reaction Mo((CH3)3CN)2(N(CH3)2)2(g) + 2 SiH4(g) → MoSi2(s) + 2 CH3C(CH2)CH3(g) + 4 HCN(g) + 9 H2(g) / rev-vdW-DF2 (remark: this method missed its lab check, putting depositions too far uphill) / electronic reaction energy 7.10 eV / reaction free energy with each gas at 1 bar (200 °C) -2.21 eV / reaction free energy with each gas at 1 bar (300 °C) -3.82 eV / reaction free energy with each gas at 1 bar (400 °C) -5.45 eV
reaction 2 MoCl5(g) + 5/2 N2H4(g) → Mo2N(s) + 2 N2(g) + 10 HCl(g) / r2SCAN+rVV10//rev-vdW-DF2 (remark: this method missed its lab check, putting depositions too far uphill) / electronic reaction energy 0.28 eV / reaction free energy with each gas at 1 bar (200 °C) -5.54 eV / reaction free energy with each gas at 1 bar (300 °C) -6.50 eV / reaction free energy with each gas at 1 bar (400 °C) -7.48 eV
the reaction Mo(CH2CHCH2)Cp(CO)2(g) + 23/3 O3(g) → Mo(s) + 10 CO2(g) + 5 H2O(g) / rev-vdW-DF2 (remark: this method missed its lab check, putting depositions too far uphill) / electronic reaction energy -58.51 eV / reaction free energy with each gas at 1 bar (200 °C) -62.18 eV / reaction free energy with each gas at 1 bar (300 °C) -63.03 eV / reaction free energy with each gas at 1 bar (400 °C) -63.85 eV
reaction 5 TiCl4(g) + 16 SiH2Cl2(g) -> Ti5Si3(s) + 13 SiCl4(g) + 16 H2(g), per formula unit of Ti5Si3 / rev-vdW-DF2 (remark: this method missed its lab check, putting depositions too far uphill) / electronic reaction energy 1.59 eV / reaction free energy with each gas at 1 bar (200 °C) -0.85 eV / reaction free energy with each gas at 1 bar (300 °C) -1.23 eV / reaction free energy with each gas at 1 bar (400 °C) -1.65 eV
reaction Cu(hfac)(vtms)(g) + 8 O3(g) + 5/2 H2(g) → Cu(s) + vtms(g) + 5 CO2(g) + 8 O2(g) + 6 HF(g), hfac: hexafluoroacetylacetonate, vtms: vinyltrimethylsilane, SiC5H12 / r2SCAN+rVV10//rev-vdW-DF2 (remark: this method missed its lab check, putting depositions too far uphill) / electronic reaction energy -33.25 eV / reaction free energy with each gas at 1 bar (200 °C) -39.17 eV / reaction free energy with each gas at 1 bar (300 °C) -40.46 eV / reaction free energy with each gas at 1 bar (400 °C) -41.73 eV
reaction WCl5(g) + 5/2 chd(g) → W(s) + 5/2 C6H6(g) + 5 HCl(g), chd: 1,3-cyclohexadiene / rev-vdW-DF2 (remark: this method missed its lab check, putting depositions too far uphill) / electronic reaction energy 0.23 eV / reaction free energy with each gas at 1 bar (200 °C) -2.61 eV / reaction free energy with each gas at 1 bar (300 °C) -3.10 eV / reaction free energy with each gas at 1 bar (400 °C) -3.60 eV
the reaction Ru(cymene)(chd)(g) + 5/2 (CH3)3CNH2(g) → Ru(s) + 47/4 C2H4(g) + 5/2 HCN(g), chd: 1,3-cyclohexadiene, cymene: p-cymene / optB88-vdW//rev-vdW-DF2 (remark: this method missed its lab check, putting depositions too far uphill) / electronic reaction energy 12.62 eV / reaction free energy with each gas at 1 bar (200 °C) 2.85 eV / reaction free energy with each gas at 1 bar (300 °C) 1.05 eV / reaction free energy with each gas at 1 bar (400 °C) -0.73 eV
overall reaction CoH(PF3)4 (g) + 2 O2 (g) → Co (s) + 4 POF3 (g) + 1/2 H2 (g) / r2SCAN+rVV10//rev-vdW-DF2 (remark: this method missed its lab check, putting depositions too far uphill) / electronic reaction energy -9.66 eV / reaction free energy with each gas at 1 bar (200 °C) -10.53 eV / reaction free energy with each gas at 1 bar (300 °C) -10.70 eV / reaction free energy with each gas at 1 bar (400 °C) -10.87 eV